DFT results

- silanol-terminated SiO2 (α-cristobalite, (101) face) with 4.9 single ≡Si–OH sites per nm², C atom (in C16H36MgN4; bonded to 3 H and C; C-C 1.50 Å; one of 2 alike) of reacted bis(N,N'-diisopropylacetamidinato)magnesium (turned into C16H36MgN4 (with H2 from the slab, on O)), surface concentration Γ = 0.61 nm⁻²: r2SCAN on r2SCAN+rVV10 geometries (remark: other products may be lower) ground-state Bader charge of C -0.02 e, Bader charge of C with the core hole (hole charge included) -1.15 e, change in adsorbate Bader electron population from the ground state to the core-hole state (overestimates electron transfer) 0.06, CLS_max − CLS_min for C 1s over like atoms (initial state) 0.21 eV
- Ru(0001) with a quarter monolayer of atomic oxygen adsorbed at hcp hollows in a (2×2) arrangement, C atom (bonded to 3 H and C; 4.5 Å above the adsorbate-free surface's top heavy atom) of intact adsorbed acetylacetone (enol), surface concentration Γ = 0.99 nm⁻²: r2SCAN on r2SCAN+rVV10 geometries (remark: the hole is probably overscreened in this small cell; a charge-transfer final state, so the main line may lie higher) Bader charge of C with the core hole (hole charge included) -1.11 e, change in adsorbate Bader electron population from the ground state to the core-hole state (overestimates electron transfer) 0.72